Simulation summary

1. sapphire (aluminum(III) oxide), Ca_Al-F_O pair, charge -1, spin 1/2, about C1 symmetry, nucleus: Al with 5 O at 1.81 to 2.04 Å, 2.72 Å from the atom with the most spin: r2SCAN on HSE06 geometries (remark: this charge is never the stable one) quadrupole coupling eQVzz/h of ²⁷Al -4.81 MHz, net spin on the atom (in its Voronoi cell) 0.078 electrons
2. w-aluminium nitride, point defect Co_Al, charge -2, spin 1, about C1 symmetry, nucleus: Al with 4 N at 1.81 to 1.94 Å, 3.01 Å from the atom with the most spin: r2SCAN on HSE06 geometries quadrupole coupling eQVzz/h of ²⁷Al -7.79 MHz, net spin on the atom (in its Voronoi cell) -0.003 electrons